First-principles data

formula & system & method & remark & result \\
\hline
F-bearing amorphous SiO$_2$, rearranged & one impact of a neutral 35 eV Ar atom, incident along the normal, aimed at a point 0.1 Å from the highest Si atom, on a line that passes 0.89 Å from F 0.8 Å above the top and 0.10 Å from Si 0.4 Å below the top, slab at 0 K & r²SCAN & not checked against measurements; one trajectory, not a mean; a learned potential made the glass & net impact-induced energy change after slab relaxation, counting departed species at rest and taking the unimpacted slab plus free projectile as zero 3.96 eV \\
clean Si(100) surface with the p(2×2) buckled-dimer reconstruction & one impact of a neutral 25 eV F atom, incident along the normal, on a line that passes 1.79 Å from Si at the top and 0.84 Å from Si 1.4 Å below the top, slab at 0 K & PBEsol on r²SCAN geometries & not checked against measurements; not converged with the k-mesh; one trajectory, not a mean & net energy change after the F impact: relaxed slab with the F plus whatever left it at rest, minus pristine slab plus free F -2.38 eV \\
hydroxylated monoclinic HfO2(-111), with 2.3 terminal OH and 2.3 bridging OH per nm², after 4.6 exchanges per nm² of OH for F & one impact of a neutral 25 eV Ar atom, incident along the normal, aimed at a point 0.1 Å from the highest Hf atom, on a line that passes 1.88 Å from F 0.6 Å above the top and 0.10 Å from Hf 0.4 Å below the top, slab at 0 K & RPBE on r²SCAN geometries & not checked against measurements; one trajectory, not a mean; too near zero to tell its sign & net impact-induced energy change after slab relaxation, counting departed species at rest and taking the unimpacted slab plus free projectile as zero -0.02 eV \\
(100) face of Si$_{0.5}$Ge$_{0.5}$ with a dimer reconstruction of 2×1 periodicity and one chemisorbed hydrogen per dimer atom & one impact of a neutral 25 eV Ar atom, incident along the normal, aimed at a point 0.1 Å from the highest Si atom, on a line that passes 0.50 Å from H 1.4 Å above the top and 0.10 Å from Si at the top, slab at 0 K & r²SCAN & not checked against measurements; a longer run might end differently; not converged with the k-mesh; one trajectory, not a mean & net impact-induced energy change after slab relaxation, counting departed species at rest and taking the unimpacted slab plus free projectile as zero 6.89 eV \\